Relaxed structures from a DFT study of a free-standing (011) film of 8 cation layers cut from monoclinic (P21/c) HfO2; with 1 × (3 O replaced by 2 N) on each face per 37 Å² cell

They can include metastable forms, forms that only their symmetry keeps from distorting, and reference structures, such as a clean host or a free molecule. Many lattices were held, and may come from another functional. Learned potentials proposed many of the starting structures, and made any amorphous part.

A film (16 Hf, 4 N and 26 O atoms), relaxed in r2SCAN+rVV10:
46
Lattice="5.0868 0 0 0.8486 7.3276 0 0 0 27.1" pbc="T T F"
O 0.585 2.955 6.996
N 1.336 6.481 7.09
Hf 1.961 4.493 7.341
Hf 1.373 1.045 7.539
O 2.929 2.553 7.679
O 3.799 5.009 7.985
Hf 5.076 6.509 8.742
Hf 4.482 3.102 8.825
N 5.147 1.131 8.995
O 2.5 0.235 9.066
O 1.036 4.586 9.097
O 3.421 3.632 10.485
O 5.718 6.47 10.719
Hf 1.309 0.693 10.772
O 0.722 2.727 10.934
Hf 1.743 4.606 11.152
O 2.973 6.196 11.54
O 3.034 1.229 11.759
Hf 4.224 2.78 12.308
O 5.261 4.717 12.602
Hf 4.615 6.751 12.622
O 0.251 0.888 12.731
O 2.54 3.814 12.926
O 3.388 7.213 14.175
O 4.828 2.812 14.371
Hf 1.313 4.276 14.48
O 5.753 6.31 14.499
Hf 0.855 0.919 14.793
O 2.046 2.47 15.342
O 2.955 4.831 15.561
Hf 4.185 6.421 15.949
O 4.358 0.973 16.167
Hf 3.77 3.006 16.329
O 5.297 4.557 16.382
O 1.658 0.068 16.616
O 2.579 3.466 18.035
O 4.892 6.441 18.004
N 5.019 2.569 18.105
Hf 0.597 0.598 18.276
Hf 0.852 4.519 18.359
O 2.128 6.02 19.116
O 2.15 1.148 19.423
Hf 3.706 2.656 19.562
Hf 3.966 6.535 19.76
N 4.592 4.547 20.011
O 4.494 0.745 20.104

A film (16 Hf, 4 N and 26 O atoms), relaxed in r2SCAN+rVV10:
46
Lattice="5.0868 0 0 0.8486 7.3276 0 0 0 27.3" pbc="T T F"
O 0.653 2.856 7.014
O 1.419 6.47 7.168
Hf 2.011 4.373 7.47
Hf 1.453 1.038 7.646
O 2.961 2.521 7.863
O 3.884 4.991 7.959
Hf 5.128 6.448 8.855
Hf 4.586 3.119 9
N 5.192 1.092 9.05
O 2.515 0.126 9.171
N 1.091 4.586 9.175
O 3.459 3.656 10.591
O 5.687 6.49 10.835
Hf 1.318 0.665 10.887
O 0.704 2.686 11.001
Hf 1.732 4.598 11.216
O 2.936 6.183 11.706
O 3.052 1.209 11.819
Hf 4.219 2.768 12.414
O 5.256 4.704 12.697
Hf 4.615 6.74 12.738
O 0.259 0.884 12.832
O 2.508 3.729 13.013
O 3.427 7.283 14.288
O 4.828 2.8 14.469
Hf 1.319 4.271 14.563
O 5.765 6.308 14.604
Hf 0.868 0.916 14.886
O 2.034 2.475 15.481
O 2.999 4.829 15.594
Hf 4.202 6.413 16.084
O 4.383 0.998 16.3
Hf 3.768 3.019 16.414
O 5.335 4.522 16.466
O 1.627 0.029 16.709
O 2.57 3.559 18.129
N 4.843 6.426 18.126
Hf 0.499 0.566 18.3
N 4.98 2.593 18.251
Hf 0.806 4.564 18.446
O 2.05 6.021 19.341
O 2.123 1.164 19.438
Hf 3.631 2.647 19.655
Hf 3.922 6.639 19.83
O 4.513 4.542 20.133
O 4.431 0.828 20.286

A film (16 Hf, 4 N and 26 O atoms), relaxed in r2SCAN+rVV10:
46
Lattice="5.0868 0 0 0.8486 7.3276 0 0 0 27.2" pbc="T T F"
O 0.634 2.876 7.003
O 1.401 6.49 7.158
Hf 1.992 4.393 7.459
Hf 1.435 1.058 7.635
O 2.943 2.541 7.848
O 3.864 5.011 7.951
Hf 5.109 6.468 8.845
N 5.174 1.113 9.041
Hf 4.566 3.138 8.988
O 2.499 0.15 9.161
N 1.071 4.603 9.165
O 3.439 3.668 10.58
O 5.67 6.507 10.823
Hf 1.299 0.682 10.877
O 0.687 2.704 10.999
Hf 1.715 4.618 11.207
O 2.926 6.201 11.682
O 3.029 1.227 11.823
Hf 4.199 2.783 12.403
O 5.242 4.725 12.692
Hf 4.595 6.754 12.732
O 0.242 0.886 12.824
O 2.501 3.769 13.005
O 3.415 7.272 14.285
O 4.813 2.809 14.446
Hf 1.296 4.285 14.556
O 5.755 6.317 14.618
Hf 0.858 0.919 14.876
O 2.039 2.484 15.413
O 2.966 4.845 15.615
Hf 4.209 6.413 16.098
O 4.393 1.023 16.305
Hf 3.734 3.02 16.377
O 5.304 4.476 16.473
O 1.664 0.082 16.701
O 2.591 3.442 18.102
N 4.903 6.431 18.113
O 5.008 2.564 18.209
Hf 0.568 0.536 18.336
Hf 0.832 4.584 18.485
O 2.139 6.026 19.209
O 2.104 1.177 19.555
Hf 3.653 2.641 19.669
Hf 3.982 6.567 19.846
N 4.58 4.498 20.106
O 4.493 0.825 20.197
